Calculated properties

Task: estimate the r²SCAN molecular dynamics result for the recoil ejection of S from the surface of (100) surface of molybdenum, initially bare, with 1.3 sulfur atoms added per square nanometer (outermost S atom with 5 S-Mo bonds to the surface, 7.391 eV recoil along the outward surface normal, 0.79 nm² cell, 0 K, single trajectory).
Answer: force pulling the S back (at 8.2 fs) 3.16 eV/Å, force pulling the S back (at 17.5 fs) 3.84 eV/Å, force pulling the S back (at 26.94 fs) 3.35 eV/Å, force pulling the S back (at 41.97 fs) 1.47 eV/Å, force pulling the S back (at 62.26 fs) 0.80 eV/Å and force pulling the S back (at 87.19 fs) 0.43 eV/Å